Calculated properties

Crystal, Symmetry, System, Theory, Remark, Result
orthorhombic TaMn₃Cr₂, "Cmmm, #65", -, DFT (PBEsol), -, mean nearest-neighbour (NN) distance of manganese for a coordination number of 8 2.489 Å
rhombohedral KIrF₆, "R-3m, #166", "(11-20) facet, 15.2 Å thick", HISS, -, ionization potential (IP) 9.57 eV
Rh7Ga, Fm-3m, "neutral Ga vacancy, 32-atom cell, Ga-rich", hybrid DFT (HSE06), doubtful: it includes the strain energy of another functional's geometry, formation energy 3.97 eV
trigonal VSn₃S₄Te₄, "P3m1, #156", "antimony at the sulfur position (site 4 of 4), 1 in every 12 substituted", BEEF-vdW, doubtful: it includes the strain energy of another functional's geometry, energy of substitution 1.23 eV
orthorhombic ZrSb, "Cmcm, #63", -, DFT (r2SCAN), -, average DOS within approximately ±0.4 eV of the Fermi level 0.576 states/eV per atom
triclinic InGaAl₄P₆, "P1, #1", -, DFT-LDA, -, directional harmonic mean hole mass ⟨1/mh*⟩⁻¹ 0.291 m_0
monoclinic Zr₆N₅O, "C2/m, #12", -, DFT (PBEsol), -, formation energy per atom -2.05 eV/atom
orthorhombic In₂AlP₃, "Cmc2₁, #36", -, r²SCAN+SOC, doubtful: it includes the strain energy of another functional's geometry, formation energy per atom -0.48 eV/atom
orthorhombic YWN₃, "Ama2, #40", "(100) facet, 3.7 Å thick", HSEsol, -, conduction band minimum below the vacuum level 2.59 eV
rhombohedral U₂SO₃Cl₄, "R3m, #160", -, LDA+U, -, computed bandgap 2.28 eV
Pt2Ge, P31m, -, vdW-DF3-opt1, -, average DOS within approximately ±0.4 eV of the Fermi level 0.226 states/eV per atom
Zr3CN2, P-6m2, "P substituting for N (site 1 of 2), 1 in 12", hybrid DFT (HSE06), -, energy of substitution 2.71 eV